Computed values

crystal & space group & case & method & remark & result \\
\hline
gas-phase dissociative electron attachment e⁻ + HfCl4(OMe2) → HfCl3(OMe2)⁻ + Cl & - & - & B2GP-PLYP-D3(BJ)//ωB97X-D3(BJ) & not checked against measurements & thermochemical threshold energy at 0 K 4.38 eV \\
isolated system of one neutral magnesium atom and one neutral rhodium atom & - & most stable electronic state found within the spin-unrestricted approach & scalar-relativistic r2SCAN & - & expectation value of S² (0.5 Å apart) 0.76; expectation value of S² (0.6 Å apart) 1.26; expectation value of S² (0.7 Å apart) 3.78; expectation value of S² (0.8 Å apart) 0.76; expectation value of S² (0.9 Å apart) 0.77; expectation value of S² (1 Å apart) 0.76 \\
CH$_3$CH(CH$_3$)NH$_2$(ads) on the mixed Ni–Si termination of NiSi(010) (unit cell edges b < a < c) & - & - & detailed balance with unit sticking on optB88-vdW//rev-vdW-DF2 & the same calculation in rev-vdW-DF2 missed its lab check on binding energies & log10 of the desorption rate constant in s⁻¹ (200 °C) 1.5; log10 of the desorption rate constant in s⁻¹ (300 °C) 4.2; log10 of the desorption rate constant in s⁻¹ (400 °C) 6.0 \\
dangling bond on an As atom bonded to two Ga atoms and one In atom close to the In$_{0.5}$Ga$_{0.5}$As(110)/Al$_2$O$_3$ interface & - & In$_{0.5}$Ga$_{0.5}$As side, 0.6 Å from interface 1, i.e. the upper (110) face of In$_{0.5}$Ga$_{0.5}$As meeting Al$_2$O$_3$ & HSE06 & one site in one model; the defect moves or rebonds away from this site; a charge may be bound only by the small cell; this method failed its lab check on Si and SiC; includes rebonding & vertical level above valence band of In0.5Ga0.5As (charge 0 to -1) 0.63 eV; relaxation energy after the vertical transition (charge 0 to -1) 0.62 eV; mass-weighted displacement ΔQ between the charge states (0/-1) 12.8 amu^½ Å \\
Mo(NH$_2$)Cl$_2$* → Mo(HCl)(NH)Cl* on the Mo/N-terminated β-Mo$_2$N(001) surface & - & - & harmonic transition-state theory on rev-vdW-DF2 & this method missed its lab check on barriers; only an estimate, as no saddle converged & log10 of the forward rate constant in s⁻¹ (200 °C) -8.4; log10 of the forward rate constant in s⁻¹ (300 °C) -4.5; log10 of the forward rate constant in s⁻¹ (400 °C) -1.6; log10 of the backward rate constant in s⁻¹ (300 °C) 8.3 \\
low-density a-InGaZnO$_4$ model with ρ = 4.75 g·cm⁻³ & - & Ga atom (bonded to 5 O at 1.83 to 2.21 Å), non-defective cell, melt-quench realization 7 & HSE06 on r2SCAN geometries & such values missed their lab check; a learned potential made the glass & quadrupole coupling C_Q of ⁷¹Ga -28.0 MHz \\
amorphous Si$_2$N$_2$O (1.7 NH$_2$/nm², 3.4 OH/nm², 3.4 NH/nm²) & - & reaction O-H* + SiCl4 → O-SiCl3* + HCl, in-plane cell area 1.18 nm² & r2SCAN+rVV10 & its edge-sharing tetrahedra may be unusually reactive; one patch of a glass that a learned potential made; the slab has a lower form & length of the new Si-O bond in the product 1.60 Å \\
amorphous Al$_2$O$_3$ surface bearing 7.2 OH groups per nm² & - & full inhibitor layer of ethanol (bound by EtOH + OH* → C2H5O* + H2O), 1.11 nm² surface unit cell, packing density 5.4 molecules/nm² & r2SCAN+rVV10 & this method missed its lab check on layers' densities and losses; one patch of a glass that a learned potential made; the slab has a lower form & mean reaction energy per molecule -0.06 eV; reaction energy of putting back the most weakly held molecule 0.07 eV \\
SiHCl(ads) → SiH(ads) + Cl(ads) on the Mo(110) surface & - & - & rev-vdW-DF2 & this method missed its lab check; the barrier may be far too high, as the path may not begin at the reactant's lowest pose & activation barrier from the adsorbed reactant 0.36 eV \\
orthorhombic HfO$_2$ (hafnium(IV) oxide) & Pca2$_1$, No. 29 & Be incorporated on the Hf sublattice (Be$_{Hf}$) & r2SCAN & - & Bader charge of the Be atom (defect charge 0) 1.77 e; Bader charge of the Be atom (defect charge -2) 1.76 e \\
Ru(cod)(CO)2 adsorbed on Ru(0001) & - & cod: 1,5-cyclooctadiene & rev-vdW-DF2 & - & net Bader charge on the adsorbate -0.81 e; work function change on adsorption (one adsorbate per 1.59 nm²) -0.71 eV; highest harmonic wavenumber of the adsorbate 3069 cm-1 \\
diamond (carbon) & - & vacancy-O pair (Vac$_{C}$–O$_{C}$), charge -1, spin 3/2, about Cs symmetry, nucleus: C with 3 C at 1.49 to 1.50 Å, 4.23 Å from the atom with the most spin, mean of 3 alike & PBEsol on HSE06 geometries & the ground state is unsure & isotropic ¹³C hyperfine coupling a 76.8 MHz; axial ¹³C hyperfine coupling b (A∥ = a + 2b) 17.1 MHz; net spin on the atom (in its Voronoi cell) 0.487 electrons \\
aqueous [Ru(HO2)(H2O)5]²⁺ & - & octahedral, doublet, ligand bound by 1 O, protonated at O; ligand, in any protonation state: peroxide & ωB97M-V/SMD//B3LYP-D4 with 12 explicit outer waters & - & total intrinsic atomic orbital charge on the outer waters 0.71 e \\
a-In–Ga–Zn–O with cation ratio In:Ga:Zn = 5:1:6 & - & O atom (bonded to 1 In, 1 Ga and 2 Zn; 2.84 Å from the defect) at an O vacancy holding one H (charge -1; as H on metal; the missing O was bonded to 1 In, 1 Ga and 2 Zn; nearest metals Zn at 1.9 Å, Ga at 1.9 Å, In at 2.2 Å, Zn at 2.3 Å and Zn at 3.4 Å) & HSE06 on r2SCAN geometries & such values missed their lab check; a learned potential made the glass; it may ionize in a larger cell; metals trap two of the electrons, and in HSE06 such forms are almost never as stable as charge +1 & quadrupole coupling C_Q of ¹⁷O 4.45 MHz \\
a-In–Ga–Zn–O with cation ratio In:Ga:Zn = 2:1:2 & - & Ga atom (bonded to 4 O; 3.67 Å from the defect) at an O vacancy (charge 0; the missing O was bonded to 1 In, 1 Ga and 1 Zn; nearest metals Zn at 1.7 Å, In at 1.8 Å, Ga at 2.4 Å, Zn at 2.9 Å and In at 3.2 Å) & r2SCAN & such values missed their lab check; a learned potential made the glass & quadrupole coupling C_Q of ⁷¹Ga 18.1 MHz; field-gradient asymmetry η 0.65 \\
wurtzite AlN with 8.33% La on the cation sublattice & - & film orientation (0001), +3% biaxial strain, single quasi-random Al$_{44}$La$_4$N$_{48}$ supercell, mono-domain & r2SCAN+rVV10 & - & clamped-ion piezoelectric constant e33 -0.37 C/m²; internal-strain part of the piezoelectric constant e33 2.54 C/m²; clamped-ion elastic constant C33 386 GPa \\